Calculated properties

RPBE run on boundary diffusion of Cu in hcp Ru along the (11-23)[1-100] symmetric tilt boundary (remark: the same calculation in r2SCAN missed its lab check) finished: migration barrier of the pair of substitutional Cu and a vacancy on Ru sites (along [1-100]) = 1.14 eV, migration barrier of the pair of substitutional Cu and a vacancy on Ru sites (along [11-2-2]) = 1.23 eV, migration barrier of the Cu interstitial or interstitialcy (along [1-100]) = 0.41 eV, migration barrier of the Cu interstitial or interstitialcy (along [11-2-2]) = 1.08 eV